formula; system; theory; remark; film-center polar displacement along the bulk polar direction divided by the bulk polar displacement [%]; magnitude of the in-plane relative cation–anion displacement in the middle of the slab [Å]; surface-normal component of the polar displacement at mid-thickness (cations vs. anions, toward the positive face) [Å]
isolated slab with 8 metal-atom layers built from bulk ferroelectric Pca21 Hf0.5Zr0.5O2 in the (011) orientation; polar c axis, alternating Hf/Zr planes, 1 × (O → NH) per 37 Å² surface cell on each side; r²SCAN+rVV10; "not checked against measurements; it may have no barrier to the lower form; only metastable"; 51; 0.149; 0.061